Calculated properties

Compound, Symmetry, Theory, Remark, Magnetic moment [μB per atom]
Zr15WN16, P-6m2, DFT-r2SCAN, -, 0.00
cubic HfV2O7, Pa-3, DFT-HSE06, -, 0.00
PtGa3Te, R-3m, r2SCAN+D4, -, 0.00
RbNa2, P6/mmm, DFT-r2SCAN, -, 0.00
ZrAsP, Pmma, DFT-r2SCAN, -, 0.00
FeGa4, P4/mmm, DFT-r2SCAN, -, 0.00
Mg2ZnTe3, Cc, r2SCAN+rVV10, -, 0.00
PbZn8Be23Te32, P-42m, DFT-r2SCAN, -, 0.00
Ag2MgSnTe4, I-42m, r2SCAN+rVV10, -, 0.00
ScPt8, I4/mmm, DFT-r2SCAN, -, 0.00
Li3MgNbO5, P-1, DFT-r2SCAN, -, 0.00
AlPO4, P-1, DFT-r2SCAN, -, 0.00
Sc4V3SiO16, C222, r2SCAN+U, the magnetic order is undecided, 0.04
Zn2Sb(BO3)3, C2/c, r2SCAN+rVV10, -, 0.00
Rh5Bi8, C2/m, r2SCAN+rVV10, -, 0.00
Cs2TlInBr6, P21/c, r2SCAN+rVV10, -, 0.00
Zr5Mo2Si2C6, P63/mmc, DFT-r2SCAN, -, 0.00
pyrochlore Y2Ge2O7, Fd-3m, DFT-PBEsol, -, 0.00
Bi12RhTa2ReO28, P1, DFT-HSE06, -, 0.00
Mg2Cr8Ir4Pd9Ag, P4/mmm, DFT-r2SCAN, -, 0.00
CuInSeS, I212121, DFT-r2SCAN, -, 0.00
NbRhSn, F-43m, r2SCANh, -, 0.00
Pd2CuHg2, Cmmm, DFT-r2SCAN, -, 0.00
Ni6GeP2, P-62m, DFT-r2SCAN, -, 0.00